First-principles data

Within DFT (PBEsol), Si solute atom at the [001] symmetric tilt Σ5 (210) grain boundary in face-centred cubic Cu (solute coverage of one atom per 0.86 nm²) (remark: the same calculation in r2SCAN missed its lab check) is found to have an E$_{seg}$ at the most favorable segregation site, relative to a substitutional site in bulk Cu (negative if bound) of -0.38 eV.

Within DFT (PBEsol), an N vacancy in a TiN(001)/amorphous Ta$_2$O$_5$/TiN(001) stack (site in the electrode's interface layer (interface 1), CN(Ta) = 1, CN(Ti) = 5, 8.6×10¹³ cm⁻²) (remark: one site in one model; not checked against measurements) is found to have an E$_f$ at the electrode's E$_F$ (N$_2$ molecule reference) of 3.27 eV.

Within LAK on r2SCAN geometries, a Ga atom (bonded to 5 O; 3.82 Å from the defect) at an O vacancy holding two H (charge +2; as one H on metal and a hydroxyl; the missing O was bonded to 1 In, 1 Ga and 2 Zn; nearest metals Ga at 1.9 Å, Zn at 2.1 Å, Zn at 2.5 Å, In at 2.6 Å and Ga at 3.5 Å) in a-InGaZnO$_4$ obtained at a quenching rate of 3 K ps⁻¹ (remark: such values missed their lab check; a learned potential made the glass; includes a lasting rearrangement of the glass; the sign means little, as η is near 1) is found to have a C_Q (e²qQ/h) of ⁷¹Ga of -12.5 MHz.

the ring-opening step cyclo[CCCH(O)CHCHCH]* -> CHCHCHCCCHO* on the Ru(10$\bar{1}$1) surface was studied in optB88-vdW//rev-vdW-DF2 (remark: not checked against measurements), where its reaction energy with each species adsorbed separately equals -0.67 eV.

the elementary step SiCl$_3$CH$_3$* → SiCl$_2$CH$_3$* + Cl* over the silicon-terminated (021) facet of C49-phase TiSi$_2$ (axis convention a < c < b) was studied in harmonic transition-state theory on r2SCAN+rVV10//rev-vdW-DF2 (remark: the same calculation in rev-vdW-DF2 missed its lab check on barriers), where its log10 of the forward rate constant in s⁻¹ at 200 °C equals 3.3, its log10 of the forward rate constant in s⁻¹ at 300 °C equals 4.8, its log10 of the forward rate constant in s⁻¹ at 400 °C equals 5.8, its base-10 logarithm of the per-site reverse rate constant in s⁻¹ at 300 °C and unit coverages equals -5.0 and its log10 γ at 300 °C, γ = reaction probability per gas-surface collision equals -8.3.

zinc- and silicon-codoped wurtzite GaN, with 16.7% and 16.7% of cation sites occupied, respectively (single-domain (0001) epitaxial film, +2% biaxial strain, alloy modeled by one Ga$_{32}$Zn$_8$Si$_8$N$_{48}$ SQS) was studied in r2SCAN+rVV10 (remark: not checked against measurements), where its 33 component of the piezoelectric stress tensor e equals 1.00 C/m², its 31 component of the piezoelectric stress tensor e equals -0.21 C/m², its 15 component of the piezoelectric stress tensor e equals -0.18 C/m² and its e$_{31}$,f equals -0.47 C/m².

An O atom (bonded to 1 In and 3 Zn; 3.57 Å from the defect) at an O vacancy (charge 0; the missing O was bonded to 4 Zn; nearest metals Zn at 1.4 Å, Zn at 1.7 Å, Zn at 2.1 Å, Zn at 2.5 Å and Zn at 3.6 Å) in amorphous In-Zn oxide (In:Zn = 1:5) was studied in r2SCAN meta-GGA (remark: not checked against measurements; a learned potential made the glass; with the core hole its sign may differ), where its O 1s BE shift (initial state only) vs. mean O BE of the defect-free film equals -0.02 eV and its initial-state O 1s core-level shift (CLS) from the same atom's binding energy in the pristine structure equals -0.02 eV.

Within HSE06 (relaxed in HSE06), an O$_2$_i molecule in a-In-Ga-Zn-O at an In:Ga:Zn atomic ratio of 3:1:2 (at a site beside a void where it rests at charge 0 as a triplet O2 molecule, with O bonded to Zn at 2.48 Å, and O bonded to In at 2.46 Å) (remark: a learned potential made the glass; not checked against measurements, and a related check on crystals missed; one site in one model) is found to have a (2-/0) CTL below the CBM of 0.74 eV.

Si migration by the interstitial mechanism in Ta in P42/mnm was studied in optB86b-vdW on r2SCAN geometries (remark: the same calculation in r2SCAN missed its lab check), where its highest saddle-point energy relative to the substitutional solute equals 3.60 eV.

a lone P ad-atom on Co(0001) was studied in transition-state theory on r2SCAN+rVV10 with RPBE's prefactor (remark: this method missed its lab check on barriers; the program warned about an electronic state; only a scale, as the barrier is under 3 kT), where its adatom hop rate per path along the easy diffusion direction at 100 °C equals 2.3e+11 s⁻¹, its adatom hop rate per path along the easy diffusion direction at 250 °C equals 5.3e+11 s⁻¹ and its adatom hop rate per path along the easy diffusion direction at 400 °C equals 8.3e+11 s⁻¹.

gallium and tantalum co-doped tetragonal-phase Hf$_{0.5}$Zr$_{0.5}$O$_2$ (P42/nmc), at 3.12% and 3.12% of cation sites, respectively (unstressed, disorder represented by a single Hf$_{15}$Zr$_{15}$GaTaO$_{64}$ quasirandom cell) was studied in DFT (PBEsol) (remark: not checked against measurements), where its min(a$_{pc}$, b$_{pc}$, c$_{pc}$) equals 5.053 angstrom, its median of the three pseudocubic lattice parameters equals 5.053 angstrom and its max(a$_{pc}$, b$_{pc}$, c$_{pc}$) equals 5.182 angstrom.

a substrate-free Hf$_{0.5}$Zr$_{0.5}$O$_2$ film 6 cation layers thick, cut parallel to the (001) plane of the tetragonal P42/nmc crystal (indices defined for lattice constants 3.6, 3.6, 5.2 Å, hafnium and zirconium occupying alternate planes, double-sided adsorption with 4 H$_2$O per side in a 26 Å² cell) was studied in r2SCAN on r2SCAN+rVV10 geometries (remark: not checked against measurements; the film left that phase as it relaxed, and what it became depends on the search), where its surface excess energy per unit area relative to the parent crystal and gaseous H$_2$O at 0 K, averaged over both sides equals -1.154 J/m² and its formation energy relative to monoclinic P21/c bulk and gas-phase H$_2$O at 0 K equals -194.0 meV per cation.

Within r2SCAN ΔSCF on HSE06 geometries, a C atom (bonded to 3 Si at 1.86 to 1.88 Å and 1 Al at 2.12 Å; 2.9 Å from the defect's centre; 0.8 Å into the 4H-SiC from the interface at the C face (000-1) of 4H-SiC) at a C dangling bond (backed by three Si) (charge -1; 0.9 Å into the 4H-SiC from the interface at the C face (000-1) of 4H-SiC) in a stack of Al2O3 on 4H-SiC(0001) (remark: atoms' shifts narrowly missed their lab check; one small model of the interface) is found to have a ΔBE(C 1s) vs. the interior average of defect-free 4H-SiC of -0.71 eV.

Within transition-state theory on rev-vdW-DF2//r2SCAN+rVV10, the reaction MoCl5 → MoCl4* + Cl* at a full inhibitor layer of acetylacetone (enol) (bound by Hacac → C5H7O2* + ½ H2; 3.4 per nm²), less one molecule per cell, on bare TiN(100) surface (lateral cell area 1.78 nm², under 10 Pa of gas) (remark: not checked against measurements; an unconfirmed saddle; with estimated vibrations) is found to have a log10 of the site-normalised net rate (s⁻¹) at 250 °C, parallel reactions not considered of 4.1, a log10 of the site-normalised net rate (s⁻¹) at 400 °C, parallel reactions not considered of 4.1 and a log10 of the site-normalised net rate (s⁻¹) at 550 °C, parallel reactions not considered of 4.0.

the InClI⁺ + Cl + 2e⁻ channel in electron ionization of gaseous InCl$_2$I was studied in B2GP-PLYP-D3(BJ)//ωB97X-D3(BJ) (remark: not checked against measurements), where its thermodynamic threshold (T = 0 K) equals 11.25 eV.

Within r2SCAN-D4/SMD//B3LYP-D4 with no outer waters, the aqueous conversion of [Cu(SO4)2(H2O)4]²⁻ (octahedral, doublet, ligand bound by 2 sulfuryl O) to [Cu(SO4)2(H2O)2]²⁻ (square pyramidal, doublet, ligand bound by 3 sulfuryl O) (balanced by liquid water; ligand, in any protonation state: sulfate) (remark: not checked against measurements) is found to have a standard Gibbs free energy change at 25 °C of -8.1 kJ mol⁻¹.